According to r2SCAN+rVV10, K2TeAt6 in #87 (remark: doubtful: it includes the strain energy of another functional's geometry) has an enthalpy of formation of -0.94 eV per atom.
At the r²SCAN level, Nb3WCN2 in Imm2 shows an enthalpy of formation of -0.80 eV per atom.
According to PBEsol, RbNa2P (rubidium sodium phosphide) in #160 has an enthalpy of formation of -0.25 eV per atom.
According to rMS-RPBEl, RuCo3Ni4Ge4 (ruthenium cobalt nickel germanide) in #156 (remark: doubtful: it includes the strain energy of another functional's geometry) has an enthalpy of formation of -0.19 eV per atom.
At the HSE06 level, IrGeTe4 in #10 (remark: doubtful: it includes the strain energy of another functional's geometry) shows an enthalpy of formation of -0.23 eV per atom.
According to r²SCAN, Cd2Si2Sb3P in #5 (remark: doubtful: it includes the strain energy of another functional's geometry) has an enthalpy of formation of -0.03 eV per atom.
According to MS-PBEl, CaB2S4 in #66 has an enthalpy of formation of -0.96 eV per atom.
At the rVV10 level, C18H10Cl2O2S2 in #14 shows an enthalpy of formation of -0.20 eV per atom.
At the r²SCAN level, BaVMnP2 (barium vanadium manganese phosphide) in #22 (remark: not the ground state; doubtful: the cell isn't fully relaxed) shows an enthalpy of formation of -1.01 eV per atom.
At the PET-OMat-S (machine-learned potential) level, intermetallic Co6PdNi in #25 shows an enthalpy of formation of 0.03 eV per atom.
According to PBEsol, intermetallic Pd4Cu3Pb in #139 has an enthalpy of formation of -0.17 eV per atom.
According to PBEsol, Sc4CSeS2 in #66 has an enthalpy of formation of -1.57 eV per atom.
According to optB88-vdW, BaCa3O12 (barium calcium oxide) in #5 (remark: doubtful: it includes the strain energy of another functional's geometry) has an enthalpy of formation of -1.89 eV per atom.
At the LDA level, Rb2SeCl4Br2 in I4/mmm (remark: doubtful: it includes the strain energy of another functional's geometry) shows an enthalpy of formation of -1.40 eV per atom.
According to HSE06, SnZr4Se6Te4 in #156 (remark: doubtful: it includes the strain energy of another functional's geometry) has an enthalpy of formation of -1.13 eV per atom.
At the HSE06+D3(BJ) level, Zr2GeBiTe2 in P-4m2 (remark: doubtful: it includes the strain energy of another functional's geometry) shows an enthalpy of formation of -0.83 eV per atom.